Simulation summary

HSE06 on r2SCAN geometries predicts that a Ga atom (bonded to 4 O at 1.79 to 1.91 Å) in amorphous InGaZnO4 with a low mass density of 5.24 g cm⁻³ (defect-free, quenched sample 8) (remark: such values missed their lab check; a learned potential made the glass) has a nuclear quadrupole coupling constant C_Q of ⁷¹Ga of -23.0 MHz.